formula; symmetry; functional; remark; net magnetic moment [μB per atom]
Ca2PtSi3; Fmmm, No. 69; DFT (r2SCAN); -; 0.00
Cu2S; P63/mmc; HSE06+D3; -; 0.00
La5Au2Bi3Sb2; R3m, No. 160; r2SCAN+D4; -; 0.00
Mg3CTe; Pm-3m, No. 221; r2SCAN+rVV10; -; 0.00
La2O3 (lanthana); P4_2/nmc, No. 137; DFT (r2SCAN); -; 0.00
KNaNb2O6 (KNN); Amm2, No. 38; DFT (r2SCAN); -; 0.00
Ag5CrF8; P2_1/c, No. 14; DFT (r2SCAN); the magnetic order is undecided; 0.21
Cs3Cu6Ti2ReTe4Se8; P1, No. 1; r2SCANh; -; 0.00
MgGa2Se4; Pbam; r2SCAN+rVV10; -; 0.00
GeOsSe; Pca2_1, No. 29; r2SCAN+rVV10; -; 0.00
CoOs3Si4; R3; DFT (r2SCAN); the magnetic order is undecided; 0.13
SnSb2O3(TeO3); C2/m, No. 12; DFT (r2SCAN); -; 0.00
Dy2CF2; P-3m1; DFT (r2SCAN); 4f moments left out; 0.00
ScHfB3; Cmcm, No. 63; DFT (r2SCAN); -; 0.00
Bi3Al5O12; Ia-3d, No. 230; r2SCAN+rVV10; -; 0.00
NaGd2O2; I4/mmm; r2SCAN+rVV10; -; 0.00
Y3ScO6; R-3, No. 148; hybrid DFT (HSE06); -; 0.00
Rb2Ti2Nb5O10; I4/mmm, No. 139; DFT (r2SCAN); -; 0.00
Ta3NbS6; P6_322, No. 182; r2SCAN+rVV10; -; 0.00
NaLaBiScO6; Pc, No. 7; DFT (r2SCAN); -; 0.00
AcWN3; R3c, No. 161; r2SCAN+rVV10; -; 0.00
CdBeS2; Pca2_1, No. 29; r2SCAN+rVV10; -; 0.00
AgSn3Te4; Pm-3m; DFT (r2SCAN); -; 0.00
MoSbAsTe2; P3m1, No. 156; HSE06+D3; -; 0.00
KIn2VN4; P3121; DFT (r2SCAN); -; 0.00
α-PbO2-type GeO2; Pbcn; hybrid DFT (HSE06); -; 0.00
MgAlF5; C2/c, No. 15; DFT (r2SCAN); -; 0.00
AgMg4In4SnTe12; C2; r2SCAN+rVV10; -; 0.00
MgZnVO4; Imma, No. 74; DFT (r2SCAN); -; 0.00
Cu2ZnS3; P6_3/mmc, No. 194; r2SCAN+rVV10; -; 0.00
GaWO3(OH)3; P6_3, No. 173; r2SCAN+rVV10; -; 0.00
ScInO3; R-3, No. 148; DFT (r2SCAN); -; 0.00